Simulation summary

Crystal & Space group & System & Method & Remark & Maximum zone-center phonon frequency (no LO-TO splitting) [cm^-1] \\
\hline
InB$_4$NAs$_4$ & R3m & (10$\bar{1}$0) plane strained biaxially by +2.4%, remaining dimensions unchanged & MACE-MPA-0 (machine-learned potential) & without LO-TO splitting & 606 \\
cesium calcium magnesium phosphide (Cs$_2$CaMgP$_2$) & P$\bar{4}$m2 & - & r²SCAN & without LO-TO splitting & 298 \\
Sn$_3$TeSe$_8$ & R$\bar{3}$m & shear strain of +0.75% between the [11$\bar{2}$0] and [0001] directions & r2SCAN+D3(BJ) & without LO-TO splitting & 249 \\
TaVMn intermetallic & Imma & - & r²SCAN & without LO-TO splitting & 414 \\